Calculated properties

PBEsol run on FeAlO4 (110) surface in I4_1md, no. 109, 8.7 Å thick film (remark: not the ground state) finished: highest spin moment of any atom = 2.071 μ_B
TM run on Rb2VF4 in I4/mmm, no. 139, Ba_Rb, 1-in-8 replacement finished: theoretical largest eigenvalue gap in the neighborhood of the Fermi level = 0.856 eV, theoretical occupied-unoccupied gap = 0.000 eV
HSE06 run on Pt2CuS4 in P2/m, no. 10 finished: theoretical largest eigenvalue gap in the neighborhood of the Fermi level = 0.957 eV, theoretical occupied-unoccupied gap = 0.957 eV
MACE-MPA-0 (machine-learned potential) run on MgVGe (100) surface in P4/nmm, no. 129, 7.6 Å thick film finished: surface energy σ = 1.3 J m-2